Computed values

Crystal, Space group, Case, Method, Remark, Result
Ca2BiPO6, No. 36, -, r²SCAN+D4, doubtful, directionally averaged hole effective mass (harmonic mean) 8.505 m0
Y2TaBiO8, No. 119, -, TASK, doubtful, directionally averaged hole effective mass (harmonic mean) 2.255 m0
ordered Sn1.5Si1.5N4, No. 6, -, GGA-PBEsol, doubtful, directionally averaged hole effective mass (harmonic mean) 2.106 m0
BeCd4SeS4, No. 1, -, r2SCAN meta-GGA, -, directionally averaged hole effective mass (harmonic mean) 0.387 m0; Hill shear modulus 22.37 GPa; modulus of elasticity (Hill average) 60.17 GPa; ΔH_mix relative to BeCd4Se5 (I-4) and BeCd4S5 (I-4) 2.517 meV per atom; Hill-averaged Poisson ratio 0.345; isotropic aggregate V_P 4.465 km s⁻¹
Ge2Mg2Se2STe, No. 8, -, GGA-PBEsol, -, directionally averaged hole effective mass (harmonic mean) 0.225 m0; median energy of optical transitions 2.572 eV; ΔH_mix relative to Ge2Mg2S3Te (Cm) and Ge2Mg2Se3Te (Cm) 7.895 meV per atom
Mg2InPN4, No. 31, -, MS-B86bl, doubtful, directionally averaged hole effective mass (harmonic mean) 1.672 m0
copper(II) tantalate (CuTa2O6), No. 44, -, r²SCAN+D3(BJ)-ATM, doubtful, directionally averaged hole effective mass (harmonic mean) 3.091 m0
HfTeHI, No. 160, "nanosheet, thickness of 2 layers", rVV10, -, directionally averaged hole effective mass (harmonic mean) 0.809 m0
ordered SnS0.5Se1.5, No. 2, -, SCAN+rVV10, doubtful, directionally averaged hole effective mass (harmonic mean) 0.603 m0
PdTl2Cl6, No. 225, -, r2SCAN meta-GGA, -, directionally averaged hole effective mass (harmonic mean) 1.977 m0
Li2MgZnN2, No. 160, -, r²SCAN+D4, -, directionally averaged hole effective mass (harmonic mean) 0.520 m0
ordered Zn0.375Cd0.625S, No. 6, -, r2SCAN meta-GGA, -, directionally averaged hole effective mass (harmonic mean) 0.450 m0; ΔH_mix relative to CdS (R3m) and ZnS (R3m) 17.73 meV per atom
ordered KI0.25Cl0.75, No. 221, -, DFT-LDA, -, directionally averaged hole effective mass (harmonic mean) 1.048 m0; Hill shear modulus 9.94 GPa; modulus of elasticity (Hill average) 25.67 GPa; maximum phonon frequency at Γ (simulation cell) 199.3 cm^-1; ΔH_mix relative to KCl (Fm-3m) and KI (Fm-3m) 52.68 meV per atom; Hill-averaged Poisson ratio 0.291
PbSn5Se5S, No. 8, -, r2SCAN meta-GGA, doubtful: the gap is so narrow that the bands may be inverted, directionally averaged hole effective mass (harmonic mean) 0.296 m0
Al3GaN3P, No. 6, -, r2SCAN meta-GGA, -, directionally averaged hole effective mass (harmonic mean) 0.405 m0; ΔH_mix relative to Al4N3P (Pm) and Ga4N3P (Pm) 2.249 meV per atom
ordered InTe0.5Se0.5, No. 8, "nanosheet, thickness of 4 layers", rVV10, -, directionally averaged hole effective mass (harmonic mean) 0.446 m0
K2CdGeO4, No. 82, -, DFT-LDA, doubtful, directionally averaged hole effective mass (harmonic mean) 4.544 m0
RhTeBr, No. 12, "nanosheet, thickness of 3 layers", rVV10, -, directionally averaged hole effective mass (harmonic mean) 1.241 m0
MgZn4Se4Te, No. 44, -, GGA-PBEsol, -, directionally averaged hole effective mass (harmonic mean) 0.278 m0; Hill shear modulus 23.89 GPa; modulus of elasticity (Hill average) 62.98 GPa; Hill-averaged Poisson ratio 0.318; isotropic aggregate V_P 4.228 km s⁻¹
BaZrSn2O7, No. 5, -, GGA-PBEsol, -, directionally averaged hole effective mass (harmonic mean) 2.611 m0
Cd3Zn5O8, Pm, -, mBJ, -, directionally averaged hole effective mass (harmonic mean) 1.071 m0
Al5GaP5As, No. 1, -, GGA-PBEsol, -, directionally averaged hole effective mass (harmonic mean) 0.303 m0; Hill shear modulus 45.59 GPa; modulus of elasticity (Hill average) 115.8 GPa; maximum phonon frequency at Γ (simulation cell) 435.3 cm^-1; ΔH_mix relative to Ga6P5As (C2) and Al6P5As (C2) 3.358 meV per atom; Hill-averaged Poisson ratio 0.270
Li2MgZrSe4, P2/m, -, AM05, -, directionally averaged hole effective mass (harmonic mean) 0.390 m0
Ge2SnSiO8, No. 44, -, GGA-PBEsol, -, directionally averaged hole effective mass (harmonic mean) 1.312 m0; Hill shear modulus 122.7 GPa; modulus of elasticity (Hill average) 312.5 GPa; maximum phonon frequency at Γ (simulation cell) 849.1 cm^-1; ΔH_mix relative to GeSiO4 (I41md) and GeSnO4 (I41md) 37.85 meV per atom; Hill-averaged Poisson ratio 0.273
Ge3S2I2, No. 12, "nanosheet, thickness of 2 layers", HISS+SOC, doubtful, directionally averaged hole effective mass (harmonic mean) 0.164 m0
Ba2SrCaTe4, No. 10, -, r2SCAN meta-GGA, -, directionally averaged hole effective mass (harmonic mean) 0.418 m0; Hill shear modulus 20.32 GPa; modulus of elasticity (Hill average) 50.79 GPa; Hill-averaged Poisson ratio 0.249; isotropic aggregate V_P 3.562 km s⁻¹; polycrystalline transverse sound velocity 2.057 km s⁻¹
SrCaY4O8, No. 216, -, r2SCAN meta-GGA, -, directionally averaged hole effective mass (harmonic mean) 1.618 m0; Hill shear modulus 44.44 GPa; modulus of elasticity (Hill average) 118.5 GPa; ΔH_mix relative to SrY2O4 (Fd-3m) and CaY2O4 (Fd-3m) 2.292 meV per atom; Hill-averaged Poisson ratio 0.333; isotropic aggregate V_P 6.322 km s⁻¹
Al4SnSiTe2, I-4, -, GGA-PBEsol, -, directionally averaged hole effective mass (harmonic mean) 0.210 m0; Hill shear modulus 25.90 GPa; modulus of elasticity (Hill average) 66.38 GPa; maximum phonon frequency at Γ (simulation cell) 425.1 cm^-1; ΔH_mix relative to Al2SiTe (I-42d) and Al2SnTe (I-42d) 6.965 meV per atom; Hill-averaged Poisson ratio 0.281
Mg3Se2Te, Cc, -, HSE06 hybrid DFT, doubtful, directionally averaged hole effective mass (harmonic mean) 0.884 m0
Be2SnGeP4, No. 82, -, TASK, -, directionally averaged hole effective mass (harmonic mean) 0.251 m0
Hg2Al7InSb8Te2, No. 6, -, N12, -, directionally averaged hole effective mass (harmonic mean) 0.135 m0; ΔH_mix relative to HgIn4Sb4Te (R3m) and HgAl4Sb4Te (R3m) 3.254 meV per atom
AuAlS2, P2/c, -, GGA-PBEsol, -, directionally averaged hole effective mass (harmonic mean) 0.332 m0; Hill shear modulus 36.33 GPa; modulus of elasticity (Hill average) 95.45 GPa; Hill-averaged Poisson ratio 0.314; isotropic aggregate V_P 4.541 km s⁻¹